According to r2SCAN+rVV10 on r2SCAN geometries, the recoil ejection of HfCl from the surface of initially bare monoclinic HfO2(-111), then modified (added HCl: 0.8 per nm²) (kick along the outward normal to the group HfCl as a whole with ligands that it shared with its neighbours, which has 6 Hf-O and 2 Cl-Hf bonds to the surface and whose Hf lies 1.82 Å below the highest atom, 1.31 nm² cell at 0 K) (remark: not checked against measurements) has a frozen-fragment dissociation energy for loss of neutral HfCl of 24.53 eV.